First-principles data

trigonal Cl2CuLi [P3m1, no. 156] by GGA-PBE (remark: without LO-TO splitting) => top optical phonon 328 cm-1